First-principles data

r2SCAN+rVV10//rev-vdW-DF2 run on reaction Ni(iPr-dad)2(g) + 1/3 Si3H8(g) → NiSi(s) + 10/3 CH3CHCH2(g) + 2 CH3CN(g) + 2 HCN(g) + 10/3 H2(g), iPr-dad: 1,4-diisopropyl-1,4-diazabutadiene (remark: this method missed its lab check, putting depositions too far uphill) finished: ΔE_elec of reaction = 6.31 eV, free energy of reaction, ΔGr, at 200 °C and a partial pressure of 1 bar for each gas = -1.88 eV, free energy of reaction, ΔGr, at 300 °C and a partial pressure of 1 bar for each gas = -3.37 eV, free energy of reaction, ΔGr, at 400 °C and a partial pressure of 1 bar for each gas = -4.85 eV